Calculated properties

GaAlO<sub>3</sub> [#160] by PBE+D4 => hole effective mass (harmonic mean over directions) 0.775 m₀
CuPS2 [Amm2] by PBE+D3 => E<sub>form</sub> 0.08 eV/atom
perovskite RbMnF<sub>3</sub> [#221], under biaxial strain of -1.5% in the (001) plane by PBEsol => magnetization M 0.00 μB/atom
Cu2ScAlO4 [C2/m], -0.5% uniaxial strain along [010] by PBE => CBM effective mass 0.64 m₀